Simulation summary

HCl-treated α-cristobalite SiO2(101), 4.9 single silanols and 4.9 added HCl per nm², one impact of a neutral 50 eV Ar atom, incident along the normal, aimed at a point 0.1 Å from the highest Si atom, on a line that passes 1.42 Å from Cl 2.3 Å above the top and 0.07 Å from H 0.8 Å above the top, slab at 0 K, at the moment of the greatest force on the projectile | RPBE on r²SCAN geometries (remark: not checked against measurements; one trajectory, not a mean) | E_pot − E_pot(slab at rest, projectile at ∞): 13.16 eV
fluorinated (-111) surface of monoclinic HfO2 with 18.3 fluorine atoms per square nanometer, one impact of a neutral 75 eV Ar atom, normal incidence, impact parameter 1.14 Å to F (1.0 Å above the top) and 1.30 Å to Hf (0.5 Å below the top), slab at 0 K, at the instant of peak force on the projectile | RPBE on r²SCAN geometries (remark: not checked against measurements; one trajectory, not a mean) | E_pot − E_pot(slab at rest, projectile at ∞): 26.55 eV
reconstructed adsorbate-free β-Si3N4(0001), one impact of a neutral 5 eV Cl atom, incident along the normal, aimed at a point 0.1 Å from the highest Si atom, on a line that passes 0.10 Å from Si 0.6 Å below the top and 1.66 Å from N at the top, slab at 0 K, at the moment of the greatest force on the projectile | r2SCAN (remark: not checked against measurements; one trajectory, not a mean) | E_pot − E_pot(slab at rest, projectile at ∞): 2.86 eV
bare Si(100)-p(2×2) surface with asymmetric dimers, one impact of a neutral 25 eV F atom, normal incidence, impact parameter 1.79 Å to a topmost Si and 0.84 Å to a second Si 1.4 Å below the top, T = 0 K, at maximum force on the projectile | r²SCAN+rVV10 on r²SCAN geometries (remark: not checked against measurements; one trajectory, not a mean) | E_pot − E_pot(slab at rest, projectile at ∞): 5.12 eV
clean amorphous Al2O3 surface, one impact of a neutral 25 eV H atom, at normal incidence, lateral offsets 0.79 Å from O (0.6 Å down from the top) and 0.88 Å from Al (1.2 Å down from the top), surface at 0 K, at F_max on the projectile | r2SCAN (remark: not checked against measurements; one trajectory, not a mean; a learned potential made the glass) | E_pot − E_pot(slab at rest, projectile at ∞): 11.39 eV
clean Cu(111), one impact of a neutral 50 eV Ar atom, incidence angle 55° from the surface normal, impact parameters 1.03 and 1.82 Å to two top-layer Cu atoms, slab at 0 K, at peak force on the projectile | r²SCAN+rVV10 on r²SCAN geometries (remark: not checked against measurements; one trajectory, not a mean) | E_pot − E_pot(slab at rest, projectile at ∞): 13.42 eV
monolayer of WSe2, one impact of a neutral 35 eV Ar atom, incident along the normal, on a line that passes 0.51 Å from Se at the top and 1.48 Å from W 1.7 Å below the top, slab at 0 K, at the moment of the greatest force on the projectile | r2SCAN (remark: not checked against measurements; one trajectory, not a mean) | E_pot − E_pot(slab at rest, projectile at ∞): 21.42 eV
WS2 in the monolayer limit, one impact of a neutral 25 eV Ar atom, perpendicular impact, aimed 0.49 Å laterally from a surface S at the very top and 1.42 Å from a W atom 1.6 Å beneath the top, 0 K slab, at the instant of greatest force on the projectile | PBEsol on r²SCAN geometries (remark: not checked against measurements; one trajectory, not a mean) | E_pot − E_pot(slab at rest, projectile at ∞): 11.25 eV